crystal  space group  system  method  remark  result
FePt2Pd6  C2/m  -  EAM (force field)  without LO-TO splitting  highest zone-center phonon frequency 219 cm⁻¹
Rh4Co2In2BC  I4/mmm  -  vdW-DF-C09  doubtful: it includes the strain energy of another functional's geometry  formation energy -0.19 eV per atom
ordered Cd₀.₆Mg₀.₄S₀.₂Te₀.₈  Cm, no. 8  -  PBEsol  without LO-TO splitting  highest zone-center phonon frequency 328 cm⁻¹
ZrS₂I₂  P-1, no. 2  biaxially strained by +1.5% in the (001) plane  rev-vdW-DF2  -  volume 31.0 Å³ per atom
CrSi  P213  +1.5% biaxial strain in the (110) plane  PET-OMat-S (machine-learned potential)  -  energy relative to the unstrained cell 5.998 meV/atom; mean in-plane stress, positive in tension 5.189 GPa
1T-vanadium diselenide  -  at p = 1.5 GPa  LDA  -  density of states within about 0.2 eV of the Fermi level 0.824 states/eV per atom; mean Fermi velocity 2.806 10⁵ m/s; spin polarisation near the Fermi level 0.29 %; largest spin moment on one atom 0.306 μB
Mn₂Fe₃Al₄  P-3m1, no. 164  at p = 12 GPa  HSE06  doubtful  computed band gap 0.00 eV
In2TaNbO8  P2  -  r²SCAN  -  volume 12.1 Å³ per atom
BaRhIrSn2  I-4m2  +1.2% biaxial strain in the (100) plane  r²SCAN  -  density of states within about 0.2 eV of the Fermi level 0.357 states/eV per atom; energy relative to the unstrained cell 2.469 meV/atom; mean in-plane stress, positive in tension 1.305 GPa
Pt₅Ni₂  I4/mmm, no. 139  +1.5% strain applied along the [110] axis  MEAM (force field)  -  energy relative to the unstrained cell 1.605 meV/atom; uniaxial stress, positive in tension 2.507 GPa
HfAgSi₂  P4/nmm, no. 129  cell parameters taken from HfCuSi₂  HSE06  -  elastic constant C44 109.9 GPa; Poisson's ratio (Hill average) 0.274; longitudinal speed of sound in a polycrystal 5.893 km/s; transverse speed of sound in a polycrystal 3.287 km/s; elastic Debye temperature 440.2 K
C₄Cl₃CoO₄Sn  R3, no. 146  -  HSE06+D3  without LO-TO splitting  highest zone-center phonon frequency 2226 cm⁻¹
Ti2AlRuN4  P-6m2  -  HSE06  -  lowest optical phonon at the zone centre (negative if imaginary) -342.6 cm⁻¹
Ni₂CuSn₄  R-3m, no. 166  -  HSE06  -  computed band gap 0.00 eV
Ta₂CrRu  P4/mmm, no. 123  -  HISS  -  elastic constant C13 140.1 GPa; elastic constant C33 546.1 GPa; elastic constant C44 110.7 GPa; Poisson's ratio (Hill average) 0.281; longitudinal speed of sound in a polycrystal 5.709 km/s; transverse speed of sound in a polycrystal 3.152 km/s
COSe  R3m  -  r2SCAN+D3(BJ)  doubtful  mean electron effective mass 1.51 electron masses
NbSiC₂  R3m, no. 160  -  rSCAN  -  formation energy 0.03 eV per atom
CaPt₃CuB  P6/mmm, no. 191  -  SevenNet-0 (machine-learned potential)  -  lowest optical phonon at the zone centre (negative if imaginary) 18.49 cm⁻¹
Mo2SnSi  R3m  -  PBEsol  -  volume 16.3 Å³ per atom
Bi3InS6  R3m  -  HSE06+D3(BJ)  -  computed band gap 1.46 eV
GeSi₈C  R3m, no. 160  cell parameters taken from SnSi₈C  LDA  -  density of states within about 0.2 eV of the Fermi level 0.056 states/eV per atom
Ni3In2  P-3m1  on the lattice of Au3In2  PBEsol+SOC  -  density of states within about 0.2 eV of the Fermi level 1.263 states/eV per atom; largest spin moment on one atom 0.425 μB; largest orbital moment on one atom, in size 0.086 μB
Fe₄Pd₄Pt₅  I4/m, no. 87  -  PET-OMat-S (machine-learned potential)  -  lowest optical phonon at the zone centre (negative if imaginary) 55.83 cm⁻¹
SrCd₂Sb₂  P-3m1, no. 164  -  MACE-MPA-0 (machine-learned potential)  -  elastic constant C44 11.07 GPa; Poisson's ratio (Hill average) 0.334; longitudinal speed of sound in a polycrystal 3.154 km/s; transverse speed of sound in a polycrystal 1.575 km/s; elastic Debye temperature 166.8 K
LiNbIrIn  F-43m, no. 216  -  PET-OMAD-S (machine-learned potential)  -  shear modulus (Hill average) 60.51 GPa; Young's modulus (Hill average) 161.3 GPa; elastic constant C11 206.2 GPa; elastic constant C12 137.5 GPa; elastic constant C44 88.34 GPa; Poisson's ratio (Hill average) 0.332
InB₃AsPSb₂  I2₁2₁2₁, no. 24  -  HSE12s  -  computed band gap 0.54 eV
PdCr₂Te₄  C2/m, no. 12  -  HSE06  not the ground state  net magnetic moment 0.88 μB per atom
ordered GeTe₀.₅S₁.₅  C2, no. 5  -  AM05  -  mean electron effective mass 0.80 electron masses
TiNb₆C₂N₅  Imm2, no. 44  -  PBEsol  -  formation energy -1.11 eV per atom
C₂H₆Mg  P2₁/c, no. 14  cell parameters taken from C₂H₆Zn  SCAN+rVV10  -  mean electron effective mass 0.54 electron masses
Co₂Ga₂Ge  P-3m1, no. 164  (0001)-plane biaxial strain: +2%, cell clamped out of plane  r²SCAN  -  mean distance to the nearest neighbour 2.430 Å; shortest distance from Ge to its first shell of neighbours 2.420 Å; longest distance from Ge to its first shell of neighbours 2.420 Å
RuFe3Zn4  P4/mmm  -  PBEsol  -  formation energy 0.10 eV per atom